When CuAlSe$_2$(101) surface (space group P4$_2$/m, #84) (12.5 Å thick layer) is calculated with PBEsol, the E$_{vac}$ − E$_{CBM}$ is 3.8 eV.
We ran r²SCAN on NaGeBiTe$_3$(11-20) surface (space group P3m1, #156) (10.8 Å thick layer) and found that its E$_{vac}$ − E$_{CBM}$ is 3.9 eV.